DFT results

With r²SCAN, we obtain for LaNi3In6 (space group Pmmn) a nearest-neighbour Ni–In distance of 2.56 Å and a nearest-neighbour La–In distance of 3.33 Å.
Calculations on BaAu2Al (space group #194) with r²SCAN yield a spectral extent of optical hyperbolicity of 0.00 eV and a mean imaginary dielectric constant ε₂ due to interband transitions at wavelengths of 800 to 2500 nm of 23.